monoclinic calcium orthotellurate (space group P21/c) was studied in G0W0@r2SCAN, before the exciton, where its calculated G₀W₀ quasiparticle gap (excitonic effects neglected) equals 6.30 eV. Within G0W0@r2SCAN, before the exciton, NaAlO2 (space group P41212) is found to have a calculated G₀W₀ quasiparticle gap (excitonic effects neglected) of 7.17 eV. cubic TcBa2NaH6 (space group Fm-3m) was studied in G0W0@r2SCAN, before the exciton, where its calculated G₀W₀ quasiparticle gap (excitonic effects neglected) equals 2.18 eV. tetragonal potassium tetrafluoroaurate (space group I4/mcm) was studied in G0W0@r2SCAN, before the exciton, where its calculated G₀W₀ quasiparticle gap (excitonic effects neglected) equals 6.86 eV.